Simulation summary

rutile GeO2 (P42/mnm), Ga on Ge's site next to Si on Ge's site, charge -1, atom: Si with 6 O at 1.75 to 1.86 Å, part of the defect by PBEsol ΔSCF on r2SCAN geometries (remark: such values missed their lab check; the frozen core may make Si's shifts 10 to 20% too large) => ΔEB(Si 2p) relative to Si_Ge (q = 0) -0.47 eV